Ru3GaGe2 [P-6m2, no. 187] | PBEsol+DMFT | largest lasting moment of a d shell in the paramagnet: 0.369 μB | largest instantaneous moment of a d shell: 1.528 μB | mass enhancement of the quasiparticles: 1.411